## ordered In0.5Ga0.5Se, free-standing 2D crystal, -1% uniaxial strain along the shortest lattice vector
GGA-PBEsol results
remark: doubtful
conduction band minimum below the vacuum level: 4.4 eV